Crystal, Space group, System, Method, Remark, Diffusion activation energy at constant vacancy concentration [eV]
AuAl2, Fm-3m, "Cr diffusion via vacancies, substitutional on the Al site, paired with V_Al", optB86b-vdW on r2SCAN geometries, the same calculation in r2SCAN missed its lab check, 0.99
RhAl, Pm-3m, "Na migration by the vacancy mechanism, on Al's site, paired with a vacancy of Al", PBEsol on r2SCAN geometries, the same calculation in r2SCAN missed its lab check; an upper bound, 2.27
TiB2, P6/mmm, "Rh diffusion via vacancies, substitutional on the Ti site, paired with V_Ti", PBEsol on r2SCAN geometries, the same calculation in r2SCAN missed its lab check; may not be converged with the cell's size, 4.94
Ti5Si3, P6_3/mcm, "Sb diffusion via vacancies, initial configuration Sb on Ti site plus V(Ti), ground-state pair has Sb shifted to the Si site", PBEsol on r2SCAN geometries, the same calculation in r2SCAN missed its lab check; an upper bound, 1.99
MoC, P-6m2, "Zr diffusion via vacancies, substitutional on the Mo site, paired with V_Mo", RPBE on r2SCAN geometries, the same calculation in r2SCAN missed its lab check, 2.46
RhSi, Pnma, "Y diffusion via vacancies, substitutional on the Rh site, paired with a Rh vacancy, b < a < c setting", optB86b-vdW on r2SCAN geometries, the same calculation in r2SCAN missed its lab check; may not be converged with the cell's size; an upper bound, 0.95
V2AlC, P63/mmc, "K migration by the vacancy mechanism, on Al's site, paired with a vacancy of Al", r2SCAN meta-GGA, this method missed its lab check, 0.29
IrAl, Pm-3m, "Au diffusion via vacancies, substitutional on the Al site, paired with V_Al", PBEsol on r2SCAN geometries, the same calculation in r2SCAN missed its lab check; may not be converged with the cell's size, 2.69
Ni2Al3, P-3m1, "Ga diffusion via vacancies, substitutional on the Ni site, paired with V_Ni", r2SCAN meta-GGA, "this method missed its lab check; the whole cell distorts, so it may depend on the cell's size; an upper bound", 2.77
Mo3Al, Pm-3n, "W migration by the vacancy mechanism, on Mo's site, paired with a vacancy of Mo", PBEsol on r2SCAN geometries, the same calculation in r2SCAN missed its lab check, 3.48
RuAl, Pm-3m, "K diffusion via vacancies, substitutional on the Ru site, paired with V_Ru", PBEsol on r2SCAN geometries, the same calculation in r2SCAN missed its lab check; may not be converged with the cell's size; an upper bound, 1.91
TiN, Fm-3m, "Bi diffusion via vacancies, substitutional on the N site, paired with V_N", optB86b-vdW on r2SCAN geometries, the same calculation in r2SCAN missed its lab check, 2.66
TaC, Fm-3m, "Ca diffusion via vacancies, substitutional on the Ta site, paired with V_Ta", optB86b-vdW on r2SCAN geometries, the same calculation in r2SCAN missed its lab check; a saddle isn't fully relaxed, 5.66
HfB2, P6/mmm, "Al diffusion via vacancies, substitutional on the Hf site, paired with V_Hf", optB86b-vdW on r2SCAN geometries, the same calculation in r2SCAN missed its lab check; may not be converged with the cell's size; an upper bound; a lower path may be missing, 5.33
NbN, P-6m2, "Ge migration by the vacancy mechanism, on Nb's site, paired with a vacancy of Nb", optB86b-vdW on r2SCAN geometries, the same calculation in r2SCAN missed its lab check, 2.21
W2C, P-31m, "In diffusion via vacancies, substitutional on the W site, paired with V_W", optB86b-vdW on r2SCAN geometries, the same calculation in r2SCAN missed its lab check, 2.71
Ti2N, P4_2/mnm, "Y diffusion via vacancies, substitutional on the Ti site, paired with V_Ti", PBEsol on r2SCAN geometries, the same calculation in r2SCAN missed its lab check, 2.06
PtAl2, Fm-3m, "Pd diffusion via vacancies, substitutional on the Al site, paired with V_Al", RPBE on r2SCAN geometries, the same calculation in r2SCAN missed its lab check, 0.76
Ti3SiC2, P6_3/mmc, "Cr diffusion via vacancies, substitutional on the Si site, paired with V_Si", RPBE on r2SCAN geometries, the same calculation in r2SCAN missed its lab check, 0.76
NbSi2, P6_222, "Na diffusion via vacancies, substitutional on the Si site, paired with V_Si", optB86b-vdW on r2SCAN geometries, the same calculation in r2SCAN missed its lab check, 0.73
TiC, Fm-3m, "Cd migration by the vacancy mechanism, on C's site, paired with a vacancy of C", optB86b-vdW on r2SCAN geometries, the same calculation in r2SCAN missed its lab check, 3.02
Ru2Al3, I4/mmm, "La diffusion via vacancies, substitutional on the Al site, paired with V_Al", r2SCAN meta-GGA, this method missed its lab check, 1.00
TaB2, P6/mmm, "Sn migration by the vacancy mechanism, on Ta's site, paired with a vacancy of Ta", RPBE on r2SCAN geometries, the same calculation in r2SCAN missed its lab check, 4.58
NiAl, Pm-3m, "Hf migration by the vacancy mechanism, starting from Hf on Ni's site and a vacancy of Ni, whose lowest pair has Hf moved to Al's site", PBEsol on r2SCAN geometries, the same calculation in r2SCAN missed its lab check; an upper bound, 2.26
MoP, P-6m2, "Sn diffusion via vacancies, substitutional on the Mo site, paired with V_Mo", r2SCAN meta-GGA, this method missed its lab check; a structure wasn't relaxed in its final electronic state; an upper bound, 3.26
VN, P-6m2, "Pd diffusion via vacancies, substitutional on the N site, paired with V_N", optB86b-vdW on r2SCAN geometries, the same calculation in r2SCAN missed its lab check; an upper bound, 2.25
RuSi, Pm-3m, "W migration by the vacancy mechanism, on Ru's site, paired with a vacancy of Ru", r2SCAN meta-GGA, this method missed its lab check; may not be converged with the cell's size, 3.91
ZrC, Fm-3m, "Ag diffusion via vacancies, substitutional on the C site, paired with V_C", RPBE on r2SCAN geometries, the same calculation in r2SCAN missed its lab check, 3.00
ScAl, Pm-3m, "Ca diffusion via vacancies, substitutional on the Sc site, paired with V_Sc", RPBE on r2SCAN geometries, "the same calculation in r2SCAN missed its lab check; the whole cell distorts, so it may depend on the cell's size; an upper bound", 1.42
OsAl, Pm-3m, "K diffusion via vacancies, substitutional on the Al site, paired with V_Al", optB86b-vdW on r2SCAN geometries, the same calculation in r2SCAN missed its lab check, 2.14
Nb4N3, I4/mmm, "Fe migration by the vacancy mechanism, on Nb's site, paired with a vacancy of Nb", r2SCAN meta-GGA, this method missed its lab check, 3.34
NbB2, P6/mmm, "Pt diffusion via vacancies, substitutional on the Nb site, paired with V_Nb", PBEsol on r2SCAN geometries, the same calculation in r2SCAN missed its lab check, 4.76